First-principles data

Formula, Space group, Case, Functional, Remark, Electron work function [eV]
Au5Al, P-62m, "(10-10) surface, 12.9 Å film", hybrid DFT (HSE06), doubtful, 4.87